- rutile TiO2 in P42/mnm, no. 136, nickel dopant on a titanium site, charge -1, spin 1/2, about C2h symmetry, nucleus: O with 2 Ti at 1.87 Å and 1 Ni at 2.05 Å, 2.05 Å from the atom with the most spin, mean of 2 alike: hybrid DFT (HSE06) isotropic ¹⁷O hyperfine coupling a -60.8 MHz, axial ¹⁷O hyperfine coupling b (A∥ = a + 2b) -7.55 MHz, quadrupole coupling eQVzz/h of ¹⁷O -2.25 MHz, field-gradient asymmetry η 0.50, net spin on the atom (in its Voronoi cell) 0.047 electrons, net s spin on the atom (in its PAW sphere) 0.007 electrons
- cubic diamond (C), defect pair of a substitutional magnesium atom and a substitutional oxygen atom, charge 0, spin 1, about Cs symmetry, nucleus: O with 2 C at 1.42 Å and 1 Mg at 1.73 Å, part of the defect, 2.08 Å from the atom with the most spin: hybrid DFT (HSE06) (remark: the ground state is unsure) isotropic ¹⁷O hyperfine coupling a -87.5 MHz, axial ¹⁷O hyperfine coupling b (A∥ = a + 2b) -7.44 MHz, quadrupole coupling eQVzz/h of ¹⁷O -12.4 MHz, field-gradient asymmetry η 0.58, net spin on the atom (in its Voronoi cell) 0.098 electrons, net s spin on the atom (in its PAW sphere) 0.018 electrons